{"formula": "monoclinic BeBiB3O7", "sg": "Pc", "xc": "HSE06 hybrid DFT", "calculated minimum direct band gap [eV]": 5.69, "calculated E_g^SOC [eV]": 4.05, "ρ [g/cm^3]": 5.89, "energy relative to competing phases [meV/atom]": 5}
{"formula": "Sb3O3(BO3)", "sg": "P-1", "xc": "r2SCAN meta-GGA", "weighted surface energy of the Wulff shape [J/m²]": 0.13, "surface area fraction of the dominant form on the equilibrium crystal shape [%]": 39, "flatness of the Wulff polyhedron": 1.8}